{"compound": "C₂Nb₂TaV", "space_group": "Cm", "system": "ε = +3.6% along [100], all other strain components zero", "method": "DFT (r2SCAN)", "electronic DOS in a window of about ±0.2 eV centered on the Fermi energy [states/eV per atom]": 0.296, "strain energy [meV/atom]": 17.57, "uniaxial stress (tension positive) [GPa]": 11.73}
{"compound": "AlLaO₆ScY", "space_group": "R3", "method": "DFT-PBE", "frequency of the lowest Γ-point optical mode (negative values denote imaginary frequencies) [cm^-1]": 119.1}